DFT results

PBE run on Sc3BSn (Pm-3m), lattice parameters set to Sc3BPb values finished: lowest Γ-point phonon frequency excluding acoustic modes (imaginary reported as negative) = 118.3 cm^-1
GFN1-xTB (tight binding) run on Al7As6Sb (I-4m2) finished: lowest Γ-point phonon frequency excluding acoustic modes (imaginary reported as negative) = -36.45 cm^-1
SevenNet-l3i5 (machine-learned potential) run on ordered PdTe0.5Se0.5 (P-6m2) finished: lowest Γ-point phonon frequency excluding acoustic modes (imaginary reported as negative) = -90.46 cm^-1
PET-MAD-S 1.6 (machine-learned potential) run on Sc6InN7 (R-3m) finished: lowest Γ-point phonon frequency excluding acoustic modes (imaginary reported as negative) = 86.90 cm^-1
r2SCAN run on Ti2CN (P4/mmm) finished: lowest Γ-point phonon frequency excluding acoustic modes (imaginary reported as negative) = 292.6 cm^-1
LDA run on CaMg2Bi2 (P-3m1) finished: lowest Γ-point phonon frequency excluding acoustic modes (imaginary reported as negative) = 61.42 cm^-1
LDA run on LiZr2NiIn (Cmmm) finished: lowest Γ-point phonon frequency excluding acoustic modes (imaginary reported as negative) = 87.25 cm^-1
PET-OMat-S (machine-learned potential) run on GaVC2 (P6_3mc) finished: lowest Γ-point phonon frequency excluding acoustic modes (imaginary reported as negative) = 69.81 cm^-1
r2SCAN run on NiO (P42/mmc), -1% uniaxial strain along [100] finished: lowest Γ-point phonon frequency excluding acoustic modes (imaginary reported as negative) = 225.1 cm^-1
MACE-MPA-0 (machine-learned potential) run on YbYH2O4 (Pm) finished: lowest Γ-point phonon frequency excluding acoustic modes (imaginary reported as negative) = -149.1 cm^-1
LDA run on Li3Ga (Fm-3m), lattice parameters set to Li3Ag values finished: lowest Γ-point phonon frequency excluding acoustic modes (imaginary reported as negative) = 206.0 cm^-1
SevenNet-0 (machine-learned potential) run on ordered Ge0.25Si0.75 (P3m1), (10-10) biaxial strain, ε∥ = +2%, ε⊥ = 0 finished: lowest Γ-point phonon frequency excluding acoustic modes (imaginary reported as negative) = 115.0 cm^-1
MACE-MPA-0 (machine-learned potential) run on RuPtNi2Ge4 (Pm) finished: lowest Γ-point phonon frequency excluding acoustic modes (imaginary reported as negative) = 76.27 cm^-1
PBEsol run on lanthanum oxytelluride (La2O2Te) (I4/mmm), lattice parameters set to Gd2O2Te values finished: lowest Γ-point phonon frequency excluding acoustic modes (imaginary reported as negative) = 115.6 cm^-1
MACE-MPA-0 (machine-learned potential) run on LiLaSb2O7 (I-4m2) finished: lowest Γ-point phonon frequency excluding acoustic modes (imaginary reported as negative) = 94.30 cm^-1
SevenNet-l3i5 (machine-learned potential) run on wurtzite indium monoantimonide (P6_3mc) finished: lowest Γ-point phonon frequency excluding acoustic modes (imaginary reported as negative) = 25.51 cm^-1
PBEsol run on Sn2ZrNbO6 (R3m) finished: lowest Γ-point phonon frequency excluding acoustic modes (imaginary reported as negative) = 50.71 cm^-1
PET-OMat-S (machine-learned potential) run on Re2CuGa (P4/mmm) finished: lowest Γ-point phonon frequency excluding acoustic modes (imaginary reported as negative) = 93.36 cm^-1
r2SCAN+D3(BJ)-ATM run on titanium(IV) oxide (TiO2) (I-42d), lattice parameters set to SnO2 values finished: lowest Γ-point phonon frequency excluding acoustic modes (imaginary reported as negative) = 55.57 cm^-1, orientationally averaged electronic relative permittivity εr,∞ = 3.094, zero-frequency electronic refractive index (directional average) = 1.759, double refraction (ne − no) = -0.049; vs observed: unstrained TiO2 (phase not stated): refractive index 2.71 (polymorph); unstrained TiO2 (rutile, P42/mnm): electronic permittivity 7.33 (low temperature), size of the birefringence 0.287 (mean value)
PBE run on aluminium sulphide (Al2S3) (R-3c), (0001) plane strained biaxially by +2% finished: lowest Γ-point phonon frequency excluding acoustic modes (imaginary reported as negative) = 161.8 cm^-1
PBEsol run on In2Al3P4As (R3m), lattice parameters set to Ga2Al3P4As values finished: lowest Γ-point phonon frequency excluding acoustic modes (imaginary reported as negative) = 35.17 cm^-1, orientationally averaged electronic relative permittivity εr,∞ = 9.191, zero-frequency electronic refractive index (directional average) = 3.032, double refraction (ne − no) = 0.043
SevenNet-0 (machine-learned potential) run on PdNiSn2 (P-3m1) finished: lowest Γ-point phonon frequency excluding acoustic modes (imaginary reported as negative) = 93.14 cm^-1
SevenNet-l3i5 (machine-learned potential) run on L10 PtZn, (001) biaxial strain, ε∥ = +1%, ε⊥ = 0 finished: lowest Γ-point phonon frequency excluding acoustic modes (imaginary reported as negative) = 126.9 cm^-1
GFN1-xTB (tight binding) run on CuPt-ordered Ga2PAs (R3m), +1% biaxial strain in the (0001) plane finished: lowest Γ-point phonon frequency excluding acoustic modes (imaginary reported as negative) = 59.17 cm^-1